{"compound": "MoSeTe", "space_group": "P63mc", "method": "GW (G₀W₀@PBE)", "calculated band gap Eg [eV]": 0.90}
{"compound": "monoclinic Ta3Ge2Si4", "space_group": "No. 5", "method": "PW91+SOC", "calculated band gap Eg [eV]": 0.00}
{"compound": "hexagonal ScAlSe3", "space_group": "No. 194", "method": "LDA", "calculated band gap Eg [eV]": 0.00}
{"compound": "trigonal InGaAlAs3", "space_group": "No. 156", "method": "PBE", "calculated band gap Eg [eV]": 0.26}